Crystal, Space group, Method, Remark, Magnetic moment [Bohr magnetons per atom]
monoclinic MnPd4Cd3, P2_1/m, r2SCAN, -, 0.0
rhombohedral TiAl, R-3m, r2SCAN, the magnetic order is undecided, 0.0
LaIrS, P213, r2SCAN, -, 0.0
orthorhombic BeAl2O4, Pnma, HSE06, -, 0.0
AgCu3In4Te8, P1, r2SCAN+rVV10, -, 0.0
tetragonal BaIr2B2, I4/mmm, r2SCAN, -, 0.0
triclinic LiBiO2(OH)2, P1, r2SCAN+D4, -, 0.0
orthorhombic Zr3SiN, Cmcm, r2SCAN, -, 0.0